DFT (r2SCAN) gives Ca2GeO4 (Pnma) a lattice thermal conductivity along the a axis at 300 K from the Boltzmann transport equation with r2SCAN of 5.31 W/mK, a r2SCAN lattice thermal conductivity κL in the b direction at 300 K from the phonon Boltzmann equation of 7.89 W/mK, a lattice contribution to the c-axis thermal conductivity at 300 K from Boltzmann transport theory at the r2SCAN level of 8.08 W/mK, a cutoff MFP giving half of the total lattice thermal conductivity at 300 K by the BTE with the r2SCAN meta-GGA of 50.1 nm, an isotopically pure average lattice thermal conductivity at 300 K (r2SCAN, BTE) of 7.23 W/mK and a 4-phonon to total scattering rate ratio for heat-carrying modes (phonon BTE, r2SCAN, 300 K) of 3.2 %. In experiments on Ca2GeO4 (cunyite, Pnma), the thermal conductivity is 0.03 W/(cm K) (298 K, Cr4+-doped laser crystal).